Calculated properties

Compound  Space group  System  Theory  Remark  Orientationally averaged effective hole mass (harmonic average) [m₀]
orthorhombic Mg₂LiNaF₆  Amm2, no. 38  at 2.5 GPa  r2SCAN  -  2.284
monoclinic ZnBe₃O₃Se  Pm, no. 6  +1.5% uniaxial strain along [100]  PBEsol  doubtful: the gap is so narrow that the bands may be inverted  0.408
Na2PtC2  P-3m1  -  TPSS  doubtful  0.527
Ba2TiSnO6  P4/mmm  +1.5% uniaxial strain along [110]  r2SCAN  doubtful  1.273